[hybrid DFT (HSE06)] In6AlN7 [R3m]: heat of formation = -0.08 eV atom⁻¹
[hybrid DFT (HSE06)] Fe6Co5Ni [P-3m1] (remark: doubtful: it includes the strain energy of another functional's geometry): heat of formation = -0.36 eV atom⁻¹
[DFT (r2SCAN)] ScFeSi [P4/nmm]: heat of formation = -0.55 eV atom⁻¹
[PBEsol+D3(BJ)] SrAuGa2Sn [Imm2] (remark: doubtful: it includes the strain energy of another functional's geometry): heat of formation = -0.57 eV atom⁻¹
[r²SCAN+SOC] Ta5Cu4Ge4 [I4/m] (remark: doubtful: it includes the strain energy of another functional's geometry): heat of formation = -0.28 eV atom⁻¹
[SevenNet-l3i5 (machine-learned potential)] IrRh5Pt4 [P4/mmm]: heat of formation = -0.04 eV atom⁻¹
[MACE-MPA-0 (machine-learned potential)] Fe10B4GaGe [I422]: heat of formation = -0.24 eV atom⁻¹
[DFT (r2SCAN)] Ti4Ir3 [R-3]: heat of formation = -0.85 eV atom⁻¹
[r²SCAN+rVV10] Ca6Cu14MgZn2Ag [R3m] (remark: doubtful: it includes the strain energy of another functional's geometry): heat of formation = -0.10 eV atom⁻¹
[MACE-MPA-0+D3(BJ) (machine-learned potential)] TiS5 [Cmcm]: heat of formation = -0.68 eV atom⁻¹
[BLYP] SrCaIrPtSn4 [Amm2]: heat of formation = -0.58 eV atom⁻¹
[hybrid DFT (HSE06)] HfZr4N [P-1] (remark: doubtful: it includes the strain energy of another functional's geometry): heat of formation = -0.67 eV atom⁻¹